First-principles data

amorphous SiO₂ surface with an OH density of 4.1 nm⁻², reaction C5H15N2OSi* + H* → C5H16N2OSi at a full inhibitor layer of tris(dimethylamino)(methyl)silane (bound by SiMe(NMe2)3 + H* → SiC5H15N2* + C2H7N; 1.4 per nm²), 1.45 nm² cell
functional: r2SCAN+rVV10
remark: one patch of a glass that a learned potential made; the slab has a lower form
length of the new O-Si bond in the product: 1.70 Å

InGaZnO₄ quenched into the amorphous state at 3 K ps⁻¹, Ga atom (bonded to 4 O; 3.46 Å from the defect) at an O vacancy holding two H (charge +2; as one H on metal and a hydroxyl; the missing O was bonded to 1 In, 1 Ga and 1 Zn; nearest metals In at 2.0 Å, Ga at 2.0 Å, Zn at 2.5 Å, Zn at 2.9 Å and Ga at 2.9 Å)
functional: LAK on r2SCAN geometries
remark: such values missed their lab check; a learned potential made the glass
quadrupole coupling C_Q of ⁷¹Ga: -17.9 MHz

monoclinic HfO₂ [P2₁/c, monoclinic], Hᵢ defect, net spin 0 μB at charge +1 and 1 μB at charge 0, in a metastable form at charge 0
functional: r2SCAN
remark: one charge is never the lowest (negative U); one charge would lose its carrier to a band; this method missed its lab check
transition level above valence band (+1/0): 4.60 eV
transition level below conduction band (+1/0): -0.02 eV

bare Ru(0001), surface Ru atom (bonded to H and 9 Ru; 0.1 Å below the adsorbate-free surface's top heavy atom) beside the adsorbed product of the step Ta(NMe2)5 → Ta(NMe2)4* + NMe2*, coverage 0.99 per nm²
functional: r2SCAN+rVV10
remark: the product may have lower forms
bond length Ru-H: 2.04 Å
shortest bond length Ru-Ru: 2.51 Å
longest bond length Ru-Ru: 2.71 Å